{"formula": "lithium pertechnetate (LiTcO4)", "sg": "I-4", "xc": "HSE06", "calculated VBM–CBM gap [eV]": 5.2}
{"formula": "Zr2MoIn", "sg": "P4/mmm", "xc": "isotropic Eliashberg theory in r2SCAN", "Tc obtained from the isotropic Eliashberg equations with the r²SCAN functional [K]": 1.3}
{"formula": "Fe2B7", "sg": "Pbam", "xc": "r2SCAN", "elastic shear modulus [GPa]": 215, "Young's modulus of elasticity [GPa]": 508}
{"formula": "CaCu2Zn9", "sg": "I41/amd", "case": "(100) surface plane", "xc": "r2SCAN", "surface energy [J/m²]": 1.2}
{"formula": "Mn6Si2B", "sg": "P-62m", "case": "(11-20) surface plane", "xc": "r2SCAN", "surface energy [J/m²]": 1.9}
{"formula": "ZrSnO4", "sg": "Cmmm", "xc": "r2SCAN", "atomic volume [Å3/atom]": 13}
{"formula": "Y2O2(O2)", "sg": "C2/m", "xc": "PBEsol", "elastic shear modulus [GPa]": 53.1, "Young's modulus of elasticity [GPa]": 143}
{"formula": "Ca4Ti3O10", "sg": "Pbca", "xc": "r2SCAN+U", "atomic volume [Å3/atom]": 12}
{"formula": "TiNb2C3", "sg": "C2/c", "case": "(131) surface plane", "xc": "r2SCAN", "electron work function [eV]": 3.6}
{"formula": "MoGa2", "sg": "Cmcm", "case": "(010) surface plane", "xc": "r2SCAN+rVV10", "surface energy [J/m²]": 1.7}
{"formula": "KNa2ScI6", "sg": "R3", "xc": "HSE06", "calculated min. direct gap [eV]": 3.67}
{"formula": "CoMnN2", "sg": "R-3m", "case": "(11-23) surface", "xc": "r2SCAN", "surface energy [J/m²]": 2.0}